Calculated properties

cubic Os2CoGe (F-43m)
functional: RPA@PBEsol
remark: doubtful: it includes the strain energy of another functional's geometry
E_f: 0.5 eV per atom

Ga2B2N3As (Imm2)
functional: r2SCAN+rVV10
E_f: -0.1 eV per atom

trigonal FeCo2Pd (P3m1)
functional: RPA@PBEsol
remark: doubtful: it includes the strain energy of another functional's geometry
E_f: 0.0 eV per atom

tetragonal Cu2Co8In5Ga (I4/mmm)
functional: GGA-PBEsol
E_f: 0.1 eV per atom

orthorhombic Ce4CuPt3In2 (Amm2)
functional: HSE06 hybrid DFT
E_f: -0.9 eV per atom

trigonal Ga5Al3Te3Se5 (P3m1)
functional: r2SCAN+D3(BJ)
E_f: -0.6 eV per atom

trigonal Cd2Pb2SSe3 (P3m1)
functional: PET-OMAD-S (machine-learned potential)
E_f: -0.4 eV per atom

rhombohedral PtCo2CuAl4 (R-3m)
functional: OFR2
remark: doubtful: it includes the strain energy of another functional's geometry
E_f: -0.6 eV per atom

Mn2CoZn (F-43m)
functional: RPA@PBEsol
remark: not the ground state; doubtful: it includes the strain energy of another functional's geometry
E_f: 0.1 eV per atom

Fe2CoNi8 (C2/m)
functional: SevenNet-l3i5 (machine-learned potential)
E_f: -0.1 eV per atom

rhombohedral NiGeO3 (R-3), R-3 atomic arrangement with 62% mixed pairs
functional: GGA-PBEsol
remark: not the ground state
E_f: -1.2 eV per atom

Cd2HgS3 (Imm2)
functional: PBEsol+D3
remark: doubtful: it includes the strain energy of another functional's geometry
E_f: -0.5 eV per atom

tetragonal K5PtAuO2 (P4/mmm)
functional: r2SCAN meta-GGA
E_f: -0.9 eV per atom

trigonal Ni2Pd2In5Bi (P3m1)
functional: r2SCAN+rVV10
E_f: -0.3 eV per atom

monoclinic Hf2Ag2ZnF14 (C2/m)
functional: SevenNet-l3i5 (machine-learned potential)
E_f: -2.8 eV per atom

cubic MgMo5Se8 (F-43m)
functional: r2SCAN meta-GGA
E_f: -0.4 eV per atom

monoclinic Li2ZnSiS2Te2 (C2)
functional: HSE06 hybrid DFT
E_f: -0.8 eV per atom

monoclinic Ir2Co8NiPt (C2)
functional: MS-B86bl
remark: doubtful: it includes the strain energy of another functional's geometry
E_f: 0.0 eV per atom

trigonal PtCoCu2Al6 (P3m1)
functional: MACE-MPA-0 (machine-learned potential)
E_f: -0.5 eV per atom

monoclinic Ti2MoSeTe5 (Cm)
functional: r2SCAN+rVV10
E_f: -0.6 eV per atom

cubic Rh21B6Sn2 (Fm-3m)
functional: MACE-MPA-0 (machine-learned potential)
E_f: -0.3 eV per atom

tetragonal CaCo2AsP (I4mm)
functional: HSE06 hybrid DFT
remark: doubtful
E_f: -0.6 eV per atom

tetragonal Na2Li2SeTe (P4mm)
functional: r2SCAN meta-GGA
E_f: -1.3 eV per atom

NiAs-type ZrTe (P63/mmc)
functional: PET-OMAD-S (machine-learned potential)
E_f: -0.9 eV per atom